First-principles data

compound & space group & theory & result \\
\hline
InCu2BaSe4 & I-42m & r2SCAN+rVV10 & plasma energy ħω_p 2.03 eV; square root of the mean-square Fermi velocity 2.69 ×10⁵ m/s; figure of merit ρ0λ 36.6 ×10⁻¹⁶ Ω m²; smallest principal plasma frequency 1.12 eV; highest plasma frequency ωp in any direction 2.36 eV; product of bulk resistivity and mean free path (ρ0λ) along the optimal axis 27.8 ×10⁻¹⁶ Ω m² \\
TlCsGeBr4 & I4mm & r2SCAN+rVV10 & E above hull 54 meV atom⁻¹; cohesive energy Ec 2.98 eV atom⁻¹; calculated density 4.82 g/cm3; formation energy per atom including spin-orbit coupling -1.075 eV atom⁻¹ \\
KAcC2N4 & I422 & r2SCAN with spin–orbit coupling & energy separation of the spin-split valence bands 51 meV; SOC-induced conduction-band spin splitting 49 meV; SOC-induced spin-splitting parameter α (conduction band) 0.31 eV Å \\
Cr2TeO6 & P42/mnm & r2SCAN+U & electron DOS effective mass 1.7 m_e; Nc at room temperature 5.6e+19 cm^-3; ΔE to next CB (same spin) 0.00 eV; hole effective mass 5.2 m_e; hole DOS effective mass 5.6 m_e; hole effective density of states (Nv) at room temperature 3.3e+20 cm^-3 \\
Bi3Sr5 & P63/mcm & r2SCAN+rVV10 & number of interstitial electrons per formula unit 0.29 \\
Pt2Pd3Mo2 & C2/m & r2SCAN & average atomic basin volume of molybdenum from Bader analysis 13.2 Å³; average atomic basin volume of palladium from Bader analysis 14.8 Å³; average atomic basin volume of platinum from Bader analysis 17.3 Å³ \\
Rb4NiAs2 & R-3m & r2SCAN+rVV10 & energy separation to the next valence band of the same spin 0.05 eV \\
Bi2RuZr3Sc3 & P-62m & r2SCAN & ε1 at 633 nm 2.3; imaginary part of the dielectric constant at a wavelength of 633 nm 18 \\